DFT results

| compound | symmetry | system | method | remark | result |
|---|---|---|---|---|---|
| aluminium nitride | - | Li_Al–Ca_Al center, charge -2, spin 1/2, about Cs symmetry, nucleus: N with 4 Al at 1.86 to 1.92 Å, 2.81 Å from the atom with the most spin, mean of 2 alike | PBEsol on HSE06 geometries | - | isotropic part of the nitrogen-14 hyperfine tensor 1.75 MHz; ¹⁴N anisotropic hyperfine constant b (A∥ = a + 2b) 2.02 MHz; ¹⁴N nuclear quadrupole coupling constant -0.31 MHz; atomic spin population (Voronoi partitioning) 0.035 electrons |
| c-boron nitride | - | H_i–Mg_B center, charge -1, spin 1/2, about C3v symmetry, nucleus: N with 4 B at 1.54 to 1.57 Å, 3.17 Å from the atom with the most spin, mean of 3 alike | HSE06 | this charge is never the stable one | isotropic part of the nitrogen-14 hyperfine tensor 6.00 MHz; ¹⁴N anisotropic hyperfine constant b (A∥ = a + 2b) 0.54 MHz; ¹⁴N nuclear quadrupole coupling constant -0.53 MHz; ηQ 0.08; atomic spin population (Voronoi partitioning) 0.009 electrons; atomic s spin population ρs (PAW sphere) 0.002 electrons |
| wurtzite GaN | P63mc | In on Ga's site next to a vacancy of Ga, charge 0, spin 3/2, about Cs symmetry, nucleus: N with 3 Ga at 1.94 Å, with the most spin | PBEsol on HSE06 geometries | - | isotropic part of the nitrogen-14 hyperfine tensor 7.71 MHz; ¹⁴N anisotropic hyperfine constant b (A∥ = a + 2b) 9.65 MHz; ¹⁴N nuclear quadrupole coupling constant 2.44 MHz; atomic spin population (Voronoi partitioning) 0.648 electrons |
| β-Si3N4 | P63/m | O on N's site next to Si on N's site, charge -1, spin 1/2, on the N site with 3 Si at a mean 1.74 Å and the N site with 3 Si at a mean 1.74 Å, about C1 symmetry, nucleus: N with 3 Si at 1.72 to 1.78 Å, 1.78 Å from the atom with the most spin | HSE06 | - | isotropic part of the nitrogen-14 hyperfine tensor 15.1 MHz; ¹⁴N anisotropic hyperfine constant b (A∥ = a + 2b) 1.79 MHz; ¹⁴N nuclear quadrupole coupling constant -2.22 MHz; ηQ 0.16; atomic spin population (Voronoi partitioning) 0.040 electrons; atomic s spin population ρs (PAW sphere) 0.005 electrons |